DFT results

When KTlGeCl6 (space group F-43m) is calculated with r2SCAN+rVV10, the ΔEf is -1.43 eV atom⁻¹.